Calculated properties

orthorhombic niobium aluminum gallium carbide (Nb₆AlGaC₂) (space group Amm2, no. 38) / BEEF-vdW / density of states within about 0.2 eV of the Fermi level: 0.451 states/eV per atom